According to r2SCAN+rVV10, the band of the bend of OH bonded to Si (the lower in wavenumber of 2 such; 2 modes per cell) at the reacting site after the step O-HfCl3* + N2H4 → O-HfCl2(NHNH2)* + HCl (earlier: HfCl4 binds at O-H and loses Cl as HCl) on α-cristobalite SiO2(101) with 4.9 single silanols per nm² (1.6 nm² cell) (remark: such values missed their lab check in r2SCAN+rVV10; the product may have lower forms; less sure, as it couples to atoms that were held) has an intensity-weighted ⟨ν̃_harm⟩ of 833 1/cm and a harmonic frequency of the deuterated isotopologue (D replacing H) of 615 1/cm.

At the rev-vdW-DF2 level, NH2 adsorbed on Pt(111) (remark: this method missed its lab check) shows a formation energy w.r.t. NH3(g) + H2(g) of -0.17 eV.

At the PBEsol level, wurtzite GaN with La on 16.7% of the cation sites ((0001) film at -2% biaxial strain, one quasi-random Ga40La8N48 cell, single domain) (remark: not checked against measurements) shows an e33 of 0.66 C/m², an e31 of -0.68 C/m², an e15 of -0.58 C/m² and an e31,eff of a substrate-clamped thin film of -0.93 C/m².

At the r2SCAN with HSE06 band edges level, a Zr-on-Be substitution in alpha-beryllium oxide (remark: less sure for a partly filled d or f shell; the host's gap may be too narrow) shows a charge-state transition level (+/0) referenced to the VBM of 6.42 eV and a charge-state transition level (+/0) under the CBM of 3.15 eV.

According to scalar-relativistic r2SCAN, an isolated pair of neutral V and Pt atoms (lowest electronic state found, relative to the separate atoms) (remark: not checked against measurements; r2SCAN's free V atom has a configuration that isn't the lowest in CCSD(T); lacks spin-orbit coupling, which matters here) has an interatomic potential at 1.6 Å of 2.605 eV, an interatomic potential at 1.8 Å of -2.293 eV and an interatomic potential at 2 Å of -3.845 eV.

According to r2SCAN, Be hopping between interstitial positions in ordered Hf0.5Zr0.5O2 in Pc, monoclinic (an ordered alloy, path: the lowest for long-range travel along one line, charge +2) (remark: a rival form or path lies close; not checked against measurements) has a lowest eigenvalue of the saddle-point elastic dipole tensor relative to the orientation-averaged ground state (positive for lattice expansion) of -4.7 eV, a middle principal value of the elastic dipole difference between the transition state and the orientational average of the ground state, positive for expansion of -0.3 eV and a largest eigenvalue of ΔP_ij = P_ij(saddle) − ⟨P_ij(ground state)⟩ averaged over orientations (positive for lattice expansion) of 4.8 eV.

According to PBE0-D3(BJ), the gas-phase reaction InCl3(NH3) → InCl3 + NH3 (remark: this method missed its lab check) has a bond-breaking enthalpy at 298 K of 119.3 kJ mol⁻¹ and a reaction entropy at a temperature of 298 K and a pressure of 1 bar of 132 J/(mol K).

According to HSE06, Pt in an interstitial position in 2H-tungsten diselenide in P63/mmc, hexagonal (each chemical potential set to the energy per atom of the pure element) (remark: a lower state may be missing; a hybrid suits this metal reservoir poorly; not checked against measurements) has a ΔH_f (E_F = E_VBM + E_g/2) of 2.02 eV, a most stable charge state with the Fermi level at midgap of 0.00 e and a formation energy in the 0 charge state with the Fermi level at the valence band maximum of 2.02 eV.

According to PBEsol on r2SCAN+rVV10 geometries, a substitutional B–Sc pair on Al sites at the 180° (11-20) domain wall of wurtzite AlN (armchair wall between inversion domains, defect charge 0, coordinates (0.333, 0.667, 0) and (-0.333, 0.333, -0.5) referred to the nonpolar parent cell, one complex in 107 Å² of wall, propagation under a planar-wall constraint) (remark: not checked against measurements) has a ΔE_barrier for the DW to pass the defect, overall, easier direction of 1.984 eV, a maximum cumulative energy rise as the domain wall passes the defect, harder direction of 2.068 eV and an intrinsic domain-wall motion barrier (no defect) for the same wall area of 1.873 eV.

At the PBEsol ΔSCF on r2SCAN+rVV10 geometries level, a Cl atom (in Cl3W; bonded to W, and to 2 Mo of the surface; Cl-W 2.68 Å, Cl-surface Mo 2.60 to 2.68 Å) of the adsorbed product of the step WCl4* → WCl3* + Cl* (earlier: WCl5 dissociates at its bond to Cl) on pristine Mo(110) (surface concentration Γ = 0.89 nm⁻²) (remark: its lab check passed, but had no case like this; the product may have lower forms) shows a Cl 2p3/2 core-electron binding energy (CEBE) from E_F on a scale anchored to one measured line of 198.94 eV.

According to LDA, 12.5 cat% La-doped t-ZrO2 (P42/nmc) with charge-compensating vacancies on 3.12% of the oxygen sites and dopants filling, one after another, neighboring cation layers normal to the polar-phase b axis (fully relaxed Zr28La4O62 supercell) (remark: the same calculation in r2SCAN+rVV10 missed its lab check; the tetragonal cell is distorted, and is tetragonal only on average) has a direction-averaged clamped-strain static permittivity of 28.9, a lowest principal static dielectric constant at constant strain of 24.1, a median principal value of the static relative permittivity tensor, constant strain of 28.3 and a maximum principal static dielectric constant, strain-clamped of 34.4.

According to PBE0-D3(BJ), the gas-phase reaction Hf(NMe2)4(NHMe2) → Hf(NMe2)4 + HNMe2 (remark: not checked against measurements) has a bond-breaking enthalpy at 298 K of 54.5 kJ mol⁻¹ and a reaction entropy at a temperature of 298 K and a pressure of 1 bar of 196 J/(mol K).

According to r2SCAN+rVV10//rev-vdW-DF2, Ir(C2H4) adsorbed on Ir(111) precovered with 9.7 Zn per nm² (1.03 nm² cell) (remark: the same calculation in rev-vdW-DF2 missed its lab check on clean surfaces) has a formation energy w.r.t. Ir(s) + CH4(g) + H2(g) of 1.28 eV and an adsorption energy penalty vs. the clean surface (positive = weaker binding) of -0.92 eV.

According to HSE06, Ba on C's site in C in Fd-3m has a nearest-neighbour Ba–C distance, charge state -1 of 2.00 Å, a Ba displacement from the ideal lattice site, charge state -1 of 0.20 Å, a nearest-neighbour Ba–C distance, charge state -2 of 2.08 Å and a Ba displacement from the ideal lattice site, charge state -2 of 0.04 Å.

According to r2SCAN+rVV10, MoO2Cl2 adsorbed on a full inhibitor layer of CF3C2H4SH (bound by CF3C2H4SH + OH* → C3H4SF3* + H2O; 2.7 per nm²), less one molecule per cell, on amorphous Al2O3 with 7.2 OH per nm² (1.11 nm² cell) (remark: not checked against measurements; one patch of a glass that a learned potential made; the slab has a lower form) has a molecular adsorption energy (negative if bound) of -1.38 eV.

At the HSE06 on r2SCAN geometries level, an O atom (bonded to 2 In, 1 Ga and 1 Zn; 3.60 Å from the defect) at an O vacancy (charge +2; the missing O was bonded to 2 In, 1 Ga and 1 Zn; nearest metals Zn at 2.2 Å, Ga at 2.4 Å, In at 2.4 Å, In at 2.6 Å and Zn at 3.5 Å) in amorphous InGaZnO_x (In/Ga/Zn molar ratio 2/1/1) (remark: such values missed their lab check; a learned potential made the glass; the sign means little, as η is near 1) shows a ¹⁷O quadrupole coupling C_Q (eQV_zz/h) of -2.29 MHz.

According to PBEsol, the band of the bend of NH bonded to three Al (the higher in wavenumber of 2 such; 2 modes per cell) at the reacting site before the step N-H* + SiMe3(NMe2) → N-SiMe3* + HNMe2 on AlN(10-10) passivated with one NH2 group on every outermost Al and one H atom on every outermost N (lateral cell size 0.9 nm²) has an intensity-weighted ⟨ν̃_harm⟩ of 983 1/cm.

According to PBEsol, non-polar orthorhombic (Pbcn) HfO2 with Si on 6.25% of the cation sites, with the dopants filling adjacent cation planes in turn, normal to the polar phase's c axis (stress-free, Hf30Si2O64 cell) (remark: not checked against measurements) has a total energy difference with respect to the polar Pca2_1 polymorph of 35.0 meV per formula unit.

According to RPBE-D3//r2SCAN+rVV10, SiHCl3 on unpassivated amorphous InGaZnO4 (0.86 intact molecules per nm²) (remark: not checked against measurements; partly dissociated, with a bond stretched by over 18%; one small patch, and a learned potential made the glass; at best metastable, as a reacted form is lower in r2SCAN+rVV10) has an E_ads (negative for stable adsorption) of -0.84 eV.

According to harmonic transition-state theory on optB88-vdW//rev-vdW-DF2, the reaction cod* → cyclo[CH2CH2CHCHCH2CHCHCH]* + H* on Rh(211) (cod: 1,5-cyclooctadiene) (remark: the same calculation in rev-vdW-DF2 missed its lab check on barriers) has a log10 k_fwd (s⁻¹) at 200 °C of 9.2, a log10 k_fwd (s⁻¹) at 300 °C of 9.8, a log10 k_fwd (s⁻¹) at 400 °C of 10.2, a log10 of the site-normalized backward rate constant in s⁻¹ at unit coverages, 300 °C of 5.8 and a log10 γ at 300 °C, γ = reaction probability per gas-surface collision of 0.0.

According to ωB97M-V/SMD//B3LYP-D4, Sn–O bond cleavage in Sn(OH)3-OSn(OH)3 (a cluster model of SnO2) by NH3 in aqueous solution (3 additional explicit waters, etchant concentration 1 mol/L, via initial coordination of the entering group to the metal) (remark: this method missed its lab check; the metal has fewer neighbors than in many solids, so may react far more easily than its film; the metal may hold too few waters; ωB97M-V's barriers on metals are below measured ones; forms with a further bridge, which can be much lower, were left out) has a gas-phase electronic energy component of the Gibbs free energy of activation at 25 °C of 85.6 kJ mol⁻¹, a continuum solvation component of the Gibbs free energy barrier at 25 °C of -35.0 kJ mol⁻¹, a ΔZPE term of the free-energy barrier ΔG‡ at 25 °C of 2.5 kJ mol⁻¹, a thermal enthalpy part of the Gibbs energy barrier at 25 °C of -2.0 kJ mol⁻¹ and a −TΔS contribution to ΔG‡ at 25 °C of 4.6 kJ mol⁻¹.

According to PBEsol ΔSCF on r2SCAN+rVV10 geometries, a surface Ti atom (bonded to H and 8 Si; level with the adsorbate-free surface's top heavy atom) beside reacted Ta(NtBu)(NEt2)3 (split into C12H29N3Ta (on Si and Ti) and C4H10N (on Si and Ti)) on bare TiSi2 (001) substrate (C54 phase) (surface concentration Γ = 0.64 nm⁻²) (remark: its lab check passed, but had no case like this; the thin slab distorts; the surface is metastable, as it has a lower form; other products may be lower) has a Ti 2p3/2 binding energy shift relative to the substrate peak of 0.41 eV.

According to binary-encounter-Bethe (BEB) theory on Hartree-Fock orbitals with an ωB97M-V threshold, gaseous HfBr2 (name: hafnium dibromide) (remark: not checked against measurements; Hartree-Fock's electronic state may differ from DFT's; spin-contaminated) has a σ_max (total electron-impact ionization) of 12.8 Å² and an electron kinetic energy at the ionisation cross-section peak (E_peak) of 59 eV.

According to harmonic transition-state theory on r2SCAN+rVV10//rev-vdW-DF2, the reaction Al(CH3)3Cl* + Cu* → Al(CH3)2Cl* + Cu(CH3)* on Cu(111) (remark: the same calculation in rev-vdW-DF2 missed its lab check on barriers; the saddle is only one stage's, and another may be higher; DFT didn't follow the whole path) has a log₁₀(k_1/s⁻¹), forward step, per site with θ = 1 for each adsorbed reactant, T = 200 °C of 11.1, a log₁₀(k_1/s⁻¹), forward step, per site with θ = 1 for each adsorbed reactant, T = 300 °C of 11.3 and a log₁₀(k_1/s⁻¹), forward step, per site with θ = 1 for each adsorbed reactant, T = 400 °C of 11.5.

At the PBE0-D3(BJ) on r2SCAN+rVV10 geometries level, one CO molecule in phosphosilicate glass with one P to eight Si (modelled as Si32P4O74) (remark: not checked against measurements; the glass is a bond-switching model) shows a solution energy E_sol at the lowest-energy site (gas-phase reference, negative = bound, median over 5 simulation cells) of -0.30 eV.

According to harmonic transition-state theory on RPBE//rev-vdW-DF2, the surface reaction TiCl4* + AlH3* → AlH3Cl* + TiCl3* on the Al-terminated γ-TiAl(110) surface (remark: a bond is so stretched that an adsorbate may be little more than its pieces; may include the slab's own magnetism) has a log10 of the site-normalized backward rate constant in s⁻¹ at unit coverages, 300 °C of 4.3.

At the a collision-limit estimate on CCSD(T)//PBE0-D3(BJ) level, the gas-phase reaction Zn(NMe2)(OiPr) → Zn(NMe2) + OiPr (remark: not checked against measurements) shows a log10(k∞,max/s⁻¹) at 200 °C of -23.5, a log10(k∞,max/s⁻¹) at 300 °C of -16.0 and a log10(k∞,max/s⁻¹) at 400 °C of -10.7.

According to PBEsol, polar orthorhombic (Pca21) ZrO2 with Ca on 3.12% of the cation sites and compensating vacancies on 1.56% of the O sites (epitaxial constraint: polar phase (111), biaxial strain -1%, orientation of lowest energy for this phase, 1 SQS, Zr31CaO63) (remark: not checked against measurements) has a ΔE vs. polar Pca21 film of 0.0 meV per formula unit.

At the r2SCAN level, a C-on-As substitution complexed with H in an interstitial position in zinc blende gallium arsenide in F-43m, cubic (charge 0, C3v symmetry, local vibrational mode: the highest of 4, mainly a stretch of C-H) shows a harmonic frequency of 2798 1/cm, a harmonic frequency calculated in the 64-atom host supercell with one k-point of 2832 1/cm, a harmonic frequency with the defect's H replaced by D of 2051 1/cm and a harmonic frequency with ¹³C substituted for ¹²C at the defect C atom of 2790 1/cm.

At the r2SCAN+rVV10//rev-vdW-DF2 level, the reaction AlH2Cl* → AlHCl* + H* on Al/Rh-terminated RhAl(110) (remark: the same calculation in rev-vdW-DF2 missed its lab check; an earlier saddle may be higher) shows an activation energy (E_a) relative to the adsorbed reactant state of 0.02 eV and an E_TS relative to the gas-phase reactant of -3.61 eV.

At the ωB97X-D3(BJ) level, gaseous Sn(vinyl)3⁺ (singlet, cation of: trivinyltin) shows a distance from the tin centre to a ligand carbon atom of 2.070 Å and a ∠C–Sn–C of 120 °.

According to r2SCAN, tetragonal (P42/nmc) ZrO2 with Ti on 6.25% of the cation sites (clamped to the polar phase's (001) plane at -3% biaxial strain, in its own lowest orientation, one quasi-random Zr30Ti2O64 cell) (remark: the same calculation in r2SCAN+rVV10 missed its lab check) has a ΔE vs. polar Pca21 film of -9.8 meV per formula unit.